{"compound": "Ti₂AlC", "space_group": "P6₃/mmc, No. 194", "system": "vacancy-assisted Li migration, substitutional on the Al site, paired with V_Al", "method": "optB86b-vdW on r2SCAN geometries", "remark": "not checked against measurements; a structure wasn't relaxed in its final electronic state; activation energies built on it missed their lab check", "in-plane migration barrier, (001) plane [eV]": 0.75, "highest transition-state energy among the impurity hops, referenced to the ground-state impurity–vacancy complex [eV]": 0.45}
{"compound": "diffusion of the pair of substitutional Zn and a vacancy on Si sites along the (110) twin boundary in MnP-type NiSi", "method": "r²SCAN", "remark": "not checked against measurements", "migration barrier E_m, [001] direction [eV]": 1.71, "migration barrier E_m, [11̄0] direction [eV]": 1.71, "migration barrier along the easiest direction, referenced to bulk [eV]": 0.34, "migration barrier in the easiest direction minus the bulk's, plus the segregation energy [eV]": -0.57}